DFT results

NaOsSiO5 in C2/c, (11-1) facet; r2SCAN; surface energy: 1.27 J/m²
CoPd5Ge2Si in Amm2, (122) facet; r2SCAN; surface energy: 1.39 J/m²
Mn3IrAl in P212121, (100) facet; r2SCAN; surface energy: 1.95 J/m²
NiSi5 in P-3m1, (11-25) surface, no spin; r2SCAN; surface energy: 1.53 J/m²
NbBeB in P-6m2, (11-21) facet; r2SCAN; surface energy: 3.60 J/m²
Ti2ON2 in C2/m, (201) facet; r2SCAN; surface energy: 1.01 J/m²
Rb3TlI4 in R-3m, (01-18) facet; r2SCAN+rVV10; surface energy: 0.15 J/m²
Cd4TlBiAs4 in P2/m, (11-1) surface; r2SCAN; surface energy: 0.33 J/m²
NaLiLu2(NO3)8 in P1, (001) surface; r2SCAN; surface energy: 0.12 J/m²
ordered Hg0.2Zn0.8Se in P21, (001) facet; r2SCAN+rVV10; surface energy: 0.44 J/m²
diruthenium phosphide (Ru2P) in Fm-3m, (100) facet; r2SCAN; surface energy: 1.78 J/m²
Nb15Al3Sn2 in R32, (01-15) surface; r2SCAN; surface energy: 2.13 J/m²
AgCuZnGeTe4 in I-4, (123) facet; r2SCAN+rVV10; surface energy: 0.52 J/m²
Li3CaCuTe3 in P21/m, (10-1) facet; r2SCAN+rVV10; surface energy: 0.37 J/m²
Fe4NiPt2 in I4/mmm, (107) facet; r2SCAN; surface energy: 1.88 J/m²
VMn4B3 in I4/mcm, (102) facet; r2SCAN; surface energy: 2.49 J/m²